Si on Ga's site with added H near the interface of SiO2 on the polar faces of GaN, 3.3 Å into the GaN from interface 1, the Ga face, (0001), of GaN against SiO2 / TASK (remark: one site in one model; its depth differs with its charge; the same calculation in HSE06 missed its lab check) / E$_t$ − E$_v$ (+2/+1), GaN 1.84 eV / E$_t$ − E$_v$ (+1/0), GaN 2.36 eV
N vacancy close to the Si$_3$N$_4$/GaN interface for the two polar orientations of GaN, a-Si$_3$N$_4$/GaN(000$\bar{1}$) N-face, interface 2, 2.2 Å into the a-Si$_3$N$_4$, site bonded to 3 Si / TASK (remark: one site in one model; a nearby site is lower; a lower state of another sort isn't counted; its rebonding leaves an atom further out short of a bond; not converged with the cell's size; the same calculation in HSE06 missed its lab check) / E$_t$ − E$_v$ (+3/+1), GaN 1.10 eV